We ran TASK on r2SCAN+rVV10 geometries on HfS2 (P-3m1) with P on 1.04% of the S sites (3.1×10²⁰ cm⁻³) (bulk layered structure, periodically repeated neutral impurities, r2SCAN+rVV10 lattice of the pure host, spin-orbit coupling not included) (remark: not checked against measurements) and found that its share of the conduction band edge on P is 0.1 % and its spin splitting of the conduction band edge (minority minus majority) is 0.004 eV.